First-principles data

gallium nitride (GaN), pair made of phosphorus replacing nitrogen and beryllium replacing gallium, charge 0, spin 1/2, about Cs symmetry, nucleus: Ga with 4 N at 1.94 to 1.95 Å, 4.77 Å from the atom with the most spin, mean of 2 alike by DD-PBE0 on HSE06 geometries -> nuclear quadrupole coupling constant (NQCC) of gallium-69 3.19 MHz, site spin magnetisation (Voronoi-cell integration) 0.008 electrons